DFT results

* short-circuited NiAl(001)/wz-Ga$_{0.67}$Sc$_{0.33}$N(0001)/NiAl(001) heterostructure with each electrode terminated by its Al plane, 8 cation planes thick, ordered alloy with zigzag chains of the rarer cation, CsCl-type NiAl strained to fit the film, abrupt single-domain model, at the interface that the polarization points toward: r²SCAN+rVV10 (remark: not checked against measurements) number of contacts from film Ga to electrode Al, normalized by interface area 7.0 per nm², shortest distance from a film gallium atom to an electrode aluminum atom 2.57 angstrom, mean interfacial bond length between film Ga and electrode Al 2.67 angstrom, number of contacts from film Sc to electrode Al, normalized by interface area 4.7 per nm², shortest distance from a film scandium atom to an electrode aluminum atom 2.95 angstrom, mean interfacial bond length between film Sc and electrode Al 3.05 angstrom